Computed values

formula, case, theory, remark, typical distance from W to the nearest atom of the same element [angstrom], typical W→Ru NN distance [angstrom], typical W→N NN distance [angstrom], typical distance from Ru to the nearest atom of the same element [angstrom], typical Ru→N NN distance [angstrom], typical distance from N to the nearest atom of the same element [angstrom]
Ru36W24N40 in the amorphous state, melt-quenched, DFT (PBEsol), a learned potential made the glass, 2.91, 2.63, 1.98, 2.59, 2.00, 2.63